| Compound | Space group | Case | Method | Remark | Result |
|---|---|---|---|---|---|
| 4H-SiC | P63mc | O on C's site next to Ti on Si's site, in its lowest form at each charge | r2SCAN meta-GGA | the spin is unsure; not checked against measurements | defect relaxation volume for q = 0 6.1 Å^3; slope of the defect formation energy versus biaxial strain in the (001) plane (tensile positive) for charge state 0 -112 meV/%; minimum ∂E_form/∂ε over orientations, uniaxial tension along [100] with lateral relaxation, charge state 0 -70 meV/%; strain sensitivity of the defect formation energy under [100] uniaxial tensile stress, signed maximum over orientations (q = 0) 5 meV/% |
| zircon-type ZrSiO₄ | - | pair made of Y incorporated on the Zr sublattice and Y incorporated on the Zr sublattice, in its lowest form at each charge | DD-r²SCAN | the pair may not be bound; not checked against measurements | relaxation volume of the defect with charge -2, electron chemical potential at the VBM 17.4 Å^3; V_rel (q = -2, EF = CBM) 8.8 Å^3; dΔE_f/dε for (001) in-plane biaxial strain (positive in tension), q = -2, εF = 0 at the VBM -319 meV/%; ∂E_form/∂ε for [100] uniaxial loading with free lateral relaxation, tensile strain positive, charge -2, Fermi energy at the VBM -152 meV/% |
| alpha-quartz SiO2 | P3221 | Al on Si's site next to As on Si's site, in its lowest form at each charge | HSEsol | not checked against measurements | defect relaxation volume for q = 0 3.8 Å^3; slope of the defect formation energy versus biaxial strain in the (001) plane (tensile positive) for charge state 0 -13 meV/%; minimum ∂E_form/∂ε over orientations, uniaxial tension along [100] with lateral relaxation, charge state 0 -20 meV/%; strain sensitivity of the defect formation energy under [100] uniaxial tensile stress, signed maximum over orientations (q = 0) 14 meV/% |
| hafnium oxide | Pca2₁ | pair made of Sr incorporated on the Hf sublattice and Ti incorporated on the Hf sublattice, in its lowest form at each charge | HSE06 hybrid DFT | the pair may not be bound; not checked against measurements | relaxation volume of the defect with charge -3, electron chemical potential at the VBM 15.3 Å^3; V_rel (q = -3, EF = CBM) 11.1 Å^3 |
| zinc-blende GaP | F-43m | Au on Ga's site, in its lowest form at each charge | r2SCAN meta-GGA | not checked against measurements | relaxation volume of the defect with charge -2, electron chemical potential at the VBM 3.2 Å^3; V_rel (q = -2, EF = CBM) 9.4 Å^3; dΔE_f/dε for (001) in-plane biaxial strain (positive in tension), q = -2, εF = 0 at the VBM -20 meV/%; ∂E_form/∂ε for [110] uniaxial loading with free lateral relaxation, tensile strain positive, charge -2, Fermi energy at the VBM -10 meV/% |
| CaF2 | Fm-3m | Zn on Ca's site next to a vacancy of Ca, in the lowest form on its migration path | DFT (PBEsol) | a rival form or path lies close; not checked against measurements | relaxation volume of the defect with charge -2, electron chemical potential at the VBM 10.9 Å^3; V_rel (q = -2, EF = CBM) -10.7 Å^3 |
| corundum (alumina) | - | pair made of Si incorporated on the Al sublattice and Zn incorporated on the Al sublattice, in its lowest form at each charge | r2SCAN meta-GGA | the pair may not be bound; not checked against measurements | relaxation volume of the defect with charge -2, electron chemical potential at the VBM 14.9 Å^3; V_rel (q = -2, EF = CBM) -1.0 Å^3; dΔE_f/dε for (001) in-plane biaxial strain (positive in tension), q = -2, εF = 0 at the VBM -605 meV/%; strain sensitivity of the defect formation energy under [100] uniaxial tensile stress, signed minimum over orientations (q = -2, Fermi level at VBM) -237 meV/%; strain coefficient of the formation energy (tension positive) for uniaxial loading along [100] with free lateral relaxation, most positive over orientations, charge -2, Fermi level at EV -197 meV/% |
| Ge | Fd-3m | N on Ge's site at the coherent twin boundary on (111), charge 0, with its carrier, as in a heavily doped crystal | r²SCAN (VASP) | - | relaxation volume Ω_rel in the bulk-like region distant from the fault -21.9 Å^3 |
| zinc-blende indium phosphide | - | pair made of Be incorporated on the In sublattice and O incorporated on the P sublattice, in its lowest form at each charge | DD-r²SCAN | - | defect relaxation volume for q = 0 -31.0 Å^3; slope of the defect formation energy versus biaxial strain in the (001) plane (tensile positive) for charge state 0 125 meV/%; minimum ∂E_form/∂ε over orientations, uniaxial tension along [110] with lateral relaxation, charge state 0 20 meV/%; strain sensitivity of the defect formation energy under [110] uniaxial tensile stress, signed maximum over orientations (q = 0) 104 meV/% |